Simulation summary

O vacancy with added 2 H near the interface of SiO2 on Si0.75Ge0.25(001) strained to Si, 0.3 angstroms inside the Si0.75Ge0.25 from interface 1 / DFT (r2SCAN) (remark: one site in one model; a metastable level in HSE06; the same calculation in HSE06 missed its lab check) / thermodynamic charge transition level ε(+2/+1) referenced to the Si0.75Ge0.25 valence band maximum: 0.24 eV